First-principles data

MgIn2Te4 in I-42m by r²SCAN+rVV10 => V/N 35.1 Å3/atom
Mg2VSe4F in Pm by r²SCAN+rVV10 (remark: the magnetic order is undecided) => maximum local moment m_max 2.02 Bohr magnetons, μ0M 0.13 T, unsigned degree of spin polarisation at EF 100 %, E(lowest non-FM order) − E(FM) 0.0 meV per magnetic atom
Mo3Al4B2 in P2/c by r²SCAN => formation energy per atom -0.38 eV/atom
MoB2O6 in Cm by HSE06 => calculated Eg (direct) 4.75 eV